According to DFT (PBEsol), a film, in (100) orientation, of AuPtLaSi₂ (slab thickness of about 11 Å, indexed in the ordered cell, Au atoms nearest the surface replaced with Zn) has a density of electronic states g(E) within roughly 0.2 eV on either side of the Fermi level of 0.449 states/eV per atom.

At the HISS level, the tetragonal In₂PdZr(110) surface in P4/mmm, no. 123 (film 9.1 angstroms in thickness) shows a density of electronic states g(E) within roughly 0.2 eV on either side of the Fermi level of 0.460 states/eV per atom.

According to AM05, a film, in (110) orientation, of AlCa₂Sr (thickness: approx. 8 Å, indexing: ordered cell) has a density of electronic states g(E) within roughly 0.2 eV on either side of the Fermi level of 0.896 states/eV per atom.

At the DFT-LDA level, a nanosheet of monoclinic MnTi₂Te₆ in C2/m, no. 12 (2-layer stack) shows a density of electronic states g(E) within roughly 0.2 eV on either side of the Fermi level of 0.483 states/eV per atom, a spin polarization near the Fermi level of 21.61 % and a highest spin magnetic moment among all atomic sites of 3.502 Bohr magnetons.

At the DFT-LDA level, a (11-20) film of Fe6Co (about 10 Å thick ({321} on the underlying cubic axes), with Ru for the outermost Fe) shows a density of electronic states g(E) within roughly 0.2 eV on either side of the Fermi level of 1.303 states/eV per atom, a spin polarization near the Fermi level of 1.48 % and a highest spin magnetic moment among all atomic sites of 2.638 Bohr magnetons.

At the vdW-DF-cx level, the tetragonal Zn₈Rh(110) surface in I4/mmm, no. 139 (film 11.5 angstroms in thickness) (remark: doubtful) shows a density of electronic states g(E) within roughly 0.2 eV on either side of the Fermi level of 0.342 states/eV per atom.

According to vdW-DF3-opt2, the (100) surface of GaAl2PAs2 in Immm (5.4 Å film) has a density of electronic states g(E) within roughly 0.2 eV on either side of the Fermi level of 0.484 states/eV per atom.

According to DFT (PBEsol), the hexagonal GaZnMg(112̄0) surface in P6̄m2, no. 187 (film 10.8 angstroms in thickness) has a density of electronic states g(E) within roughly 0.2 eV on either side of the Fermi level of 0.387 states/eV per atom.